Simulation summary

- Mg4Pt2Ag5Pd intermetallic (Cm): r²SCAN volume 16.7 Å³/atom
- scandium tin silicide Sc3Sn4Si (P-6): GGA-PBEsol volume 22.2 Å³/atom
- Ru2PdNi3GeSi2 (Amm2): GGA-PBEsol volume 12.2 Å³/atom
- La3ScN2O3 (Cm): HSE volume 17.6 Å³/atom
- Ta4Ru intermetallic (I4/m): r²SCAN volume 17.0 Å³/atom
- InGa3TeSe3 (Cm): r2SCAN+D4 volume 27.7 Å³/atom
- titanium molybdenum nitride TiMo5N6 (I4/mmm): GGA-PBEsol volume 11.2 Å³/atom
- ZnTiN2 (Pna21): r²SCAN volume 12.0 Å³/atom
- Pd3Cu (Pm-3m): MEAM (force field) volume 13.8 Å³/atom
- tantalum niobium boride TaNb2B4 (Immm): GGA-PBEsol volume 10.2 Å³/atom
- RuRhPtAl3 intermetallic (Amm2): GGA-PBEsol volume 13.4 Å³/atom
- Sc3Rh2Cu intermetallic (P2/m): GGA-PBEsol volume 16.3 Å³/atom
- Ti6Cu4In3Pb3 intermetallic (Amm2): r2SCAN+rVV10 volume 17.6 Å³/atom
- In4AlAs4Bi (Cm): PET-MAD-S 1.6+D3(BJ) (machine-learned potential) volume 28.7 Å³/atom
- Ag3CuIn3 intermetallic (P63/mmc): PET-OMAD-S (machine-learned potential) volume 19.1 Å³/atom
- indium silver gold arsenide In4AgAu3As8 (P-1): PET-MAD-S 1.6 (machine-learned potential) (remark: doubtful: it relaxed to a cell whose proportions differ from the given one's by over 8%) volume 22.7 Å³/atom